Ca3AuN [Pm-3m] by r2SCAN meta-GGA => E_form -0.84 eV atom⁻¹
rhombohedral CuSiAsS [R3m, rhombohedral] by HSE06 hybrid DFT => E_form -0.38 eV atom⁻¹
monoclinic Nb2PdSe6 [C2/m, monoclinic] by r2SCAN+rVV10 => E_form -0.81 eV atom⁻¹
orthorhombic CaAu4Si2 [Cmmm, orthorhombic] by r2SCAN meta-GGA => E_form -0.42 eV atom⁻¹
tetragonal ScTi2Co3 [P4/mmm, tetragonal] by r2SCAN+rVV10 => E_form -0.39 eV atom⁻¹
BaGaIO6 [P312] by HSE06 hybrid DFT => E_form -1.47 eV atom⁻¹
orthorhombic CaLu2O4 [Pnma, orthorhombic] by r2SCAN meta-GGA => E_form -3.63 eV atom⁻¹
4Ha-tantalum diselenide by r2SCAN+rVV10 => E_form -0.94 eV atom⁻¹
Y8Ge5Sb [I-4] by r2SCAN meta-GGA => E_form -1.03 eV atom⁻¹
monoclinic CaGe(PO4)2 [C2/c, monoclinic] by PBE0 => E_form -2.43 eV atom⁻¹
orthorhombic Sc3Fe [Cmcm, orthorhombic] by r2SCAN meta-GGA => E_form 0.02 eV atom⁻¹
rhombohedral Hf3ZrN4 [R-3m, rhombohedral] by r2SCAN meta-GGA => E_form -1.90 eV atom⁻¹